DFT results

| formula | theory | energy relative to the starting structure [eV] |
|---|---|---|
| Si: the Si(001) surface with 2 As and 4 H added, structure 4f42d2 | PBEsol | -2.42 |